According to r2SCAN meta-GGA, Cu in hcp Ru at the symmetric tilt grain boundary with boundary plane (11-21) and rotation axis [1-100] (segregation site: most compressed Ru, boundary area per solute atom = 0.84 nm²) (remark: this method missed its lab check) has a segregation energy from substitutional solution in bulk ruthenium (negative when the solute is bound) of -0.23 eV.